Simulation summary

| Compound | Symmetry | Case | Theory | Result |
|---|---|---|---|---|
| manganese cadmium telluride (MnCdTe2) | P-4m2, tetragonal | - | HSE06 hybrid DFT | highest Γ-point phonon frequency of the simulation cell 183.3 1/cm; maximum site-projected spin moment 4.670 μB; formation energy referenced to the F-43m phases of CdTe and MnTe -5.866 meV atom⁻¹ |
| Mg4InGaNb2N8 | Pm, monoclinic | - | DFT (PBEsol) | transverse acoustic velocity vT in polycrystalline form 3.503 km/s; θD from elastic constants 495.2 K |
| gamma-InSe | - | shear strain of +3.38% between the [1-100] and [11-20] directions | rVV10 | E(ε) − E(0) 2.193 meV atom⁻¹; τ 0.678 GPa |
| Ta2GaC | R3m | - | DFT-LDA | density of states within about 0.2 eV of the Fermi energy 0.352 states/eV per atom; average vF 5.387 10⁵ m/s |
| intermetallic TiCu3 | Fm-3m, cubic | fixed VCu3 cell | MS-PBEl | density of states within about 0.2 eV of the Fermi energy 0.641 states/eV per atom; average vF 3.687 10⁵ m/s |
| intermetallic TaNb2Al | P4/mmm, tetragonal | - | DFT (PBEsol) | in-plane ρ0 × λ (⊥ c) 14.34 10⁻¹⁶ Ω m²; c-axis resistivity–mean free path product 10.65 10⁻¹⁶ Ω m²; Poisson's ratio (Voigt–Reuss–Hill average) 0.319; polycrystalline longitudinal sound velocity 5.319 km/s; transverse acoustic velocity vT in polycrystalline form 2.743 km/s; θD from elastic constants 355.2 K |
| CsLiSO4 | F-43m, cubic | - | SevenNet-l3i5 (machine-learned potential) | polycrystalline longitudinal sound velocity 4.364 km/s; transverse acoustic velocity vT in polycrystalline form 2.411 km/s; θD from elastic constants 306.9 K |
| CaCuAs | P63/mmc | - | DFT (PBEsol) | cell volume per atom 19 Å³ per atom |